Calculations on the reaction MoH2Cp2(g) + 2/3 Si3H8(g) → MoSi2(s) + 2 CpH(g) + 8/3 H2(g) with r2SCAN+rVV10//rev-vdW-DF2 (remark: this method missed its lab check, putting depositions too far uphill) yield an electronic reaction energy ΔE<sub>r</sub> of -1.61 eV, a reaction Gibbs energy at 200 °C with all gaseous species at partial pressures of 1 bar of -3.33 eV, a reaction Gibbs energy at 300 °C with all gaseous species at partial pressures of 1 bar of -3.68 eV and a reaction Gibbs energy at 400 °C with all gaseous species at partial pressures of 1 bar of -4.03 eV.
With RPBE//rev-vdW-DF2, we obtain for TiSi₂(s) growth from the gas-phase reactants TiI₄ + 3 Si₂H₆ with SiI₄, 3 H₂ and 3 SiH₄ as gaseous by-products (remark: this method missed its lab check, putting depositions too far uphill) an electronic reaction energy ΔE<sub>r</sub> of 0.12 eV, a reaction Gibbs energy at 200 °C with all gaseous species at partial pressures of 1 bar of -1.24 eV, a reaction Gibbs energy at 300 °C with all gaseous species at partial pressures of 1 bar of -1.49 eV and a reaction Gibbs energy at 400 °C with all gaseous species at partial pressures of 1 bar of -1.73 eV.
With rev-vdW-DF2, we obtain for the reaction Co(iPr-amd)2(g) + 5 SiH2Cl2(g) → CoSi2(s) + 3 SiCl2(g) + 6 C2H2(g) + 4 HCN(g) + 12 H2(g) + 4 HCl(g) (iPr-amd: N,N'-diisopropylacetamidinate) (remark: this method missed its lab check, putting depositions too far uphill) an electronic reaction energy ΔE<sub>r</sub> of 30.16 eV, a reaction Gibbs energy at 200 °C with all gaseous species at partial pressures of 1 bar of 11.32 eV, a reaction Gibbs energy at 300 °C with all gaseous species at partial pressures of 1 bar of 8.06 eV and a reaction Gibbs energy at 400 °C with all gaseous species at partial pressures of 1 bar of 4.77 eV.
Calculations on the reaction 1/2 [Cu(Me-amd)]2(g) + HCOOH(g) → Cu(s) + HMe-amd(g) + CO2(g) + 1/2 H2(g) (HMe-amd: N,N'-dimethylacetamidine, Me-amd: N,N'-dimethylacetamidinate) with optB88-vdW//rev-vdW-DF2 (remark: this method missed its lab check, putting depositions too far uphill) yield an electronic reaction energy ΔE<sub>r</sub> of -0.66 eV, a reaction Gibbs energy at 200 °C with all gaseous species at partial pressures of 1 bar of -1.44 eV, a reaction Gibbs energy at 300 °C with all gaseous species at partial pressures of 1 bar of -1.58 eV and a reaction Gibbs energy at 400 °C with all gaseous species at partial pressures of 1 bar of -1.72 eV.
Calculations on the reaction Sc(Me-amd)Cp2(g) + 3/2 SiH3N(CH3)2(g) → ScSi(s) + 27/4 C2H4(g) + 7/2 HCN(g) + 1/2 SiH4(g) (Me-amd: N,N'-dimethylacetamidinate) with r2SCAN+rVV10//rev-vdW-DF2 (remark: this method missed its lab check, putting depositions too far uphill) yield an electronic reaction energy ΔE<sub>r</sub> of 11.17 eV, a reaction Gibbs energy at 200 °C with all gaseous species at partial pressures of 1 bar of 4.44 eV, a reaction Gibbs energy at 300 °C with all gaseous species at partial pressures of 1 bar of 3.15 eV and a reaction Gibbs energy at 400 °C with all gaseous species at partial pressures of 1 bar of 1.89 eV.
Calculations on the reaction MoH2Cp2(g) + 9 O2(g) → Mo(s) + 8 CO2(g) + 2 CO(g) + 6 H2(g) with optB88-vdW//rev-vdW-DF2 (remark: this method missed its lab check, putting depositions too far uphill) yield an electronic reaction energy ΔE<sub>r</sub> of -34.47 eV, a reaction Gibbs energy at 200 °C with all gaseous species at partial pressures of 1 bar of -38.75 eV, a reaction Gibbs energy at 300 °C with all gaseous species at partial pressures of 1 bar of -39.48 eV and a reaction Gibbs energy at 400 °C with all gaseous species at partial pressures of 1 bar of -40.23 eV.
With RPBE//rev-vdW-DF2, we obtain for the reaction 8 ZrCpCl3(g) + SiCl4(g) + 20/3 H2(g) → ZrSi(s) + 7 ZrCl4(g) + 20/3 C2H4(g) + 40/3 C2H2(g) (remark: this method missed its lab check, putting depositions too far uphill) an electronic reaction energy ΔE<sub>r</sub> of 29.31 eV, a reaction Gibbs energy at 200 °C with all gaseous species at partial pressures of 1 bar of 18.61 eV, a reaction Gibbs energy at 300 °C with all gaseous species at partial pressures of 1 bar of 16.48 eV and a reaction Gibbs energy at 400 °C with all gaseous species at partial pressures of 1 bar of 14.37 eV.
Calculations on the reaction Co(iPr-amd)2(g) → Co(s) + HiPr-amd(g) + CH3CH(CH3)NCCH2(g) + CH3CN(g) + 1/2 C2H4(g) + H2(g) (HiPr-amd: N,N'-diisopropylacetamidine, iPr-amd: N,N'-diisopropylacetamidinate) with RPBE//rev-vdW-DF2 (remark: this method missed its lab check, putting depositions too far uphill) yield an electronic reaction energy ΔE<sub>r</sub> of 1.29 eV, a reaction Gibbs energy at 200 °C with all gaseous species at partial pressures of 1 bar of -1.97 eV, a reaction Gibbs energy at 300 °C with all gaseous species at partial pressures of 1 bar of -2.56 eV and a reaction Gibbs energy at 400 °C with all gaseous species at partial pressures of 1 bar of -3.15 eV.
With r2SCAN+rVV10//rev-vdW-DF2, we obtain for the heterogeneous reaction Ni(CO)<sub>4</sub>(gas) + 2 SiH<sub>3</sub>Cl(gas) → NiSi(solid) + SiH<sub>2</sub>Cl<sub>2</sub>(gas) + 4 CO(gas) + 2 H<sub>2</sub>(gas) (remark: this method missed its lab check, putting depositions too far uphill) an electronic reaction energy ΔE<sub>r</sub> of 1.73 eV, a reaction Gibbs energy at 200 °C with all gaseous species at partial pressures of 1 bar of -0.90 eV, a reaction Gibbs energy at 300 °C with all gaseous species at partial pressures of 1 bar of -1.39 eV and a reaction Gibbs energy at 400 °C with all gaseous species at partial pressures of 1 bar of -1.89 eV.
Calculations on the reaction 5 ZrCp2Cl2(g) + Si2Cl6(g) → ZrSi2(s) + 4 ZrCl4(g) + 25 C2H2(g) with RPBE//rev-vdW-DF2 (remark: this method missed its lab check, putting depositions too far uphill) yield an electronic reaction energy ΔE<sub>r</sub> of 52.14 eV, a reaction Gibbs energy at 200 °C with all gaseous species at partial pressures of 1 bar of 30.59 eV, a reaction Gibbs energy at 300 °C with all gaseous species at partial pressures of 1 bar of 26.63 eV and a reaction Gibbs energy at 400 °C with all gaseous species at partial pressures of 1 bar of 22.64 eV.
Calculations on the reaction Ir(CH2CHCH2)3(g) → Ir(s) + 3 CH2CCH2(g) + 3/2 H2(g) with optB88-vdW//rev-vdW-DF2 (remark: this method missed its lab check, putting depositions too far uphill) yield an electronic reaction energy ΔE<sub>r</sub> of 3.25 eV, a reaction Gibbs energy at 200 °C with all gaseous species at partial pressures of 1 bar of 0.03 eV, a reaction Gibbs energy at 300 °C with all gaseous species at partial pressures of 1 bar of -0.53 eV and a reaction Gibbs energy at 400 °C with all gaseous species at partial pressures of 1 bar of -1.08 eV.
With rev-vdW-DF2, we obtain for the reaction Ti(CH3CH(CH3)O)4(g) → Ti(s) + 3 CH3C(CH3)O(g) + CH3CH2CH3(g) + H2O(g) (remark: this method missed its lab check, putting depositions too far uphill) an electronic reaction energy ΔE<sub>r</sub> of 5.70 eV, a reaction Gibbs energy at 200 °C with all gaseous species at partial pressures of 1 bar of 2.18 eV, a reaction Gibbs energy at 300 °C with all gaseous species at partial pressures of 1 bar of 1.51 eV and a reaction Gibbs energy at 400 °C with all gaseous species at partial pressures of 1 bar of 0.86 eV.
With optB88-vdW//rev-vdW-DF2, we obtain for the reaction Co(iPr-dad)2(g) + 3/2 Al(CH3)2Cl(g) → CoAl(s) + 1/2 AlCl3(g) + 13/6 CH3CHCH2(g) + 5/2 C2H4(g) + 4 HCN(g) + 7/2 CH4(g) (iPr-dad: 1,4-diisopropyl-1,4-diazabutadiene) (remark: this method missed its lab check, putting depositions too far uphill) an electronic reaction energy ΔE<sub>r</sub> of 5.86 eV, a reaction Gibbs energy at 200 °C with all gaseous species at partial pressures of 1 bar of -2.36 eV, a reaction Gibbs energy at 300 °C with all gaseous species at partial pressures of 1 bar of -3.90 eV and a reaction Gibbs energy at 400 °C with all gaseous species at partial pressures of 1 bar of -5.42 eV.
Calculations on the reaction 2 Ni(Me-amd)2(g) + 11/2 [AlH(CH3)2]2(g) → Ni2Al3(s) + 2 Al(Me-amd)(CH3)2(g) + 6 Al(CH3)3(g) + 2 CH3NC(CH3)NCH2(g) + 13/2 H2(g) (Me-amd: N,N'-dimethylacetamidinate) with r2SCAN+rVV10//rev-vdW-DF2 (remark: this method missed its lab check, putting depositions too far uphill) yield an electronic reaction energy ΔE<sub>r</sub> of -1.05 eV, a reaction Gibbs energy at 200 °C with all gaseous species at partial pressures of 1 bar of -7.70 eV, a reaction Gibbs energy at 300 °C with all gaseous species at partial pressures of 1 bar of -8.93 eV and a reaction Gibbs energy at 400 °C with all gaseous species at partial pressures of 1 bar of -10.18 eV.
Calculations on the balanced reaction 5 Ti(CH<sub>3</sub>)Cl<sub>3</sub> + 11 Si<sub>2</sub>H<sub>6</sub> → Ti<sub>5</sub>Si<sub>3</sub> + 15 SiH<sub>3</sub>Cl + 4 SiH<sub>4</sub> + 5 CH<sub>4</sub> (solid Ti<sub>5</sub>Si<sub>3</sub>, all other species gaseous) with RPBE//rev-vdW-DF2 (remark: this method missed its lab check, putting depositions too far uphill) yield an electronic reaction energy ΔE<sub>r</sub> of -3.48 eV, a reaction Gibbs energy at 200 °C with all gaseous species at partial pressures of 1 bar of -6.62 eV, a reaction Gibbs energy at 300 °C with all gaseous species at partial pressures of 1 bar of -7.32 eV and a reaction Gibbs energy at 400 °C with all gaseous species at partial pressures of 1 bar of -7.99 eV.
Calculations on the reaction Rh(CH2CHCH2)3(g) + Al(CH3)3(g) → RhAl(s) + 5/2 CH3CHCH2(g) + 9/4 C2H4(g) with r2SCAN+rVV10//rev-vdW-DF2 (remark: this method missed its lab check, putting depositions too far uphill) yield an electronic reaction energy ΔE<sub>r</sub> of -2.17 eV, a reaction Gibbs energy at 200 °C with all gaseous species at partial pressures of 1 bar of -4.13 eV, a reaction Gibbs energy at 300 °C with all gaseous species at partial pressures of 1 bar of -4.53 eV and a reaction Gibbs energy at 400 °C with all gaseous species at partial pressures of 1 bar of -4.91 eV.
Calculations on the reaction HfCp2Cl2(g) + SiH4(g) → HfSi(s) + 2 CpH(g) + 2 HCl(g) with rev-vdW-DF2 (remark: this method missed its lab check, putting depositions too far uphill) yield an electronic reaction energy ΔE<sub>r</sub> of 3.44 eV, a reaction Gibbs energy at 200 °C with all gaseous species at partial pressures of 1 bar of 2.04 eV, a reaction Gibbs energy at 300 °C with all gaseous species at partial pressures of 1 bar of 1.75 eV and a reaction Gibbs energy at 400 °C with all gaseous species at partial pressures of 1 bar of 1.46 eV.
Calculations on the reaction Ti(N(CH3)2)4(g) + 6 Al(CH3)2Cl(g) + 5/2 H2(g) → Al3Ti(s) + 3 Al(CH3)Cl2(g) + 4 CH3NCH2(g) + 9 CH4(g) with rev-vdW-DF2 (remark: this method missed its lab check, putting depositions too far uphill) yield an electronic reaction energy ΔE<sub>r</sub> of -0.46 eV, a reaction Gibbs energy at 200 °C with all gaseous species at partial pressures of 1 bar of -3.59 eV, a reaction Gibbs energy at 300 °C with all gaseous species at partial pressures of 1 bar of -4.26 eV and a reaction Gibbs energy at 400 °C with all gaseous species at partial pressures of 1 bar of -4.90 eV.
With rev-vdW-DF2, we obtain for the reaction 11/8 Mo5Si3(s) + MoF6(g) → 21/8 Mo3Si(s) + 3/2 SiF4(g) (remark: this method missed its lab check, putting depositions too far uphill) an electronic reaction energy ΔE<sub>r</sub> of -5.05 eV, a reaction Gibbs energy at 200 °C with all gaseous species at partial pressures of 1 bar of -5.32 eV, a reaction Gibbs energy at 300 °C with all gaseous species at partial pressures of 1 bar of -5.37 eV and a reaction Gibbs energy at 400 °C with all gaseous species at partial pressures of 1 bar of -5.43 eV.
Calculations on the reaction [Al(N(CH3)2)3]2(g) + 1/2 [NiCl2]2(g) → Ni(s) + 2 Al(N(CH3)2)2Cl(g) + 2 CH3NCH2(g) + H2(g) with r2SCAN+rVV10//rev-vdW-DF2 (remark: this method missed its lab check, putting depositions too far uphill) yield an electronic reaction energy ΔE<sub>r</sub> of 2.41 eV, a reaction Gibbs energy at 200 °C with all gaseous species at partial pressures of 1 bar of -0.71 eV, a reaction Gibbs energy at 300 °C with all gaseous species at partial pressures of 1 bar of -1.28 eV and a reaction Gibbs energy at 400 °C with all gaseous species at partial pressures of 1 bar of -1.84 eV.
With rev-vdW-DF2, we obtain for the reaction 45/13 ZrAl3(s) + Al(CH3CH(CH2)CH3)3(g) → 37/13 Al4C3(s) + 45/13 ZrC(s) + 27/2 H2(g) (remark: this method missed its lab check, putting depositions too far uphill) an electronic reaction energy ΔE<sub>r</sub> of 0.77 eV, a reaction Gibbs energy at 200 °C with all gaseous species at partial pressures of 1 bar of -8.76 eV, a reaction Gibbs energy at 300 °C with all gaseous species at partial pressures of 1 bar of -10.10 eV and a reaction Gibbs energy at 400 °C with all gaseous species at partial pressures of 1 bar of -11.49 eV.
With optB88-vdW//rev-vdW-DF2, we obtain for W(s) growth from the gas-phase reactants WBr₅ + 5 SiH(CH₃)₃ with 5 SiBr(CH₃)₃ and 5/2 H₂ as gaseous by-products (remark: this method missed its lab check, putting depositions too far uphill) an electronic reaction energy ΔE<sub>r</sub> of -3.81 eV, a reaction Gibbs energy at 200 °C with all gaseous species at partial pressures of 1 bar of -4.50 eV, a reaction Gibbs energy at 300 °C with all gaseous species at partial pressures of 1 bar of -4.62 eV and a reaction Gibbs energy at 400 °C with all gaseous species at partial pressures of 1 bar of -4.76 eV.
Calculations on the reaction TiI4(g) + N2H4(g) → TiN(s) + 1/2 N2(g) + 4 HI(g) with optB88-vdW//rev-vdW-DF2 (remark: this method missed its lab check, putting depositions too far uphill) yield an electronic reaction energy ΔE<sub>r</sub> of 0.54 eV, a reaction Gibbs energy at 200 °C with all gaseous species at partial pressures of 1 bar of -1.51 eV, a reaction Gibbs energy at 300 °C with all gaseous species at partial pressures of 1 bar of -1.81 eV and a reaction Gibbs energy at 400 °C with all gaseous species at partial pressures of 1 bar of -2.12 eV.
Calculations on the reaction Rh(MeCp)(chd)(g) + 12 O2(g) → Rh(s) + 12 CO2(g) + 15/2 H2(g) (chd: 1,3-cyclohexadiene) with rev-vdW-DF2 (remark: this method missed its lab check, putting depositions too far uphill) yield an electronic reaction energy ΔE<sub>r</sub> of -47.49 eV, a reaction Gibbs energy at 200 °C with all gaseous species at partial pressures of 1 bar of -51.96 eV, a reaction Gibbs energy at 300 °C with all gaseous species at partial pressures of 1 bar of -52.69 eV and a reaction Gibbs energy at 400 °C with all gaseous species at partial pressures of 1 bar of -53.44 eV.
Calculations on the reaction Ru(acac)2(CO)2(g) + 5 O2(g) → Ru(s) + 4 CO2(g) + 8 CO(g) + 7 H2(g) (acac: acetylacetonate) with r2SCAN+rVV10//rev-vdW-DF2 (remark: this method missed its lab check, putting depositions too far uphill) yield an electronic reaction energy ΔE<sub>r</sub> of -7.18 eV, a reaction Gibbs energy at 200 °C with all gaseous species at partial pressures of 1 bar of -17.51 eV, a reaction Gibbs energy at 300 °C with all gaseous species at partial pressures of 1 bar of -19.29 eV and a reaction Gibbs energy at 400 °C with all gaseous species at partial pressures of 1 bar of -21.08 eV.
Calculations on the reaction 8/3 CoAl(s) + Co(tmeda)Cl2(g) → 2/3 AlCl3(s) + 2 AlN(s) + 11/3 Co(s) + 2 C(s) + 4 CH4(g) (tmeda: tetramethylethylenediamine) with rev-vdW-DF2 (remark: this method missed its lab check, putting depositions too far uphill) yield an electronic reaction energy ΔE<sub>r</sub> of -7.32 eV, a reaction Gibbs energy at 200 °C with all gaseous species at partial pressures of 1 bar of -9.41 eV, a reaction Gibbs energy at 300 °C with all gaseous species at partial pressures of 1 bar of -9.76 eV and a reaction Gibbs energy at 400 °C with all gaseous species at partial pressures of 1 bar of -10.10 eV.
Calculations on the reaction Ni(dmap)2(g) + 3 SiH2Cl2(g) → NiSi2(s) + CH3N(CH3)CH2C(CH3)O(g) + CH3CHCH2(g) + CH3NCH2(g) + SiCl2(g) + H2(g) + 4 HCl(g) + H2O(g) (dmap: 1-dimethylamino-2-propoxide) with optB88-vdW//rev-vdW-DF2 (remark: this method missed its lab check, putting depositions too far uphill) yield an electronic reaction energy ΔE<sub>r</sub> of 5.20 eV, a reaction Gibbs energy at 200 °C with all gaseous species at partial pressures of 1 bar of 0.14 eV, a reaction Gibbs energy at 300 °C with all gaseous species at partial pressures of 1 bar of -0.81 eV and a reaction Gibbs energy at 400 °C with all gaseous species at partial pressures of 1 bar of -1.77 eV.
With r2SCAN+rVV10//rev-vdW-DF2, we obtain for the reaction 3 Hf(N(CH3)2)3Cp(g) + 4 NH3(g) → Hf3N4(s) + 3 CpH(g) + 9/2 C2H4(g) + 9 HCN(g) + 18 H2(g) (remark: this method missed its lab check, putting depositions too far uphill) an electronic reaction energy ΔE<sub>r</sub> of 24.03 eV, a reaction Gibbs energy at 200 °C with all gaseous species at partial pressures of 1 bar of 1.46 eV, a reaction Gibbs energy at 300 °C with all gaseous species at partial pressures of 1 bar of -2.24 eV and a reaction Gibbs energy at 400 °C with all gaseous species at partial pressures of 1 bar of -5.96 eV.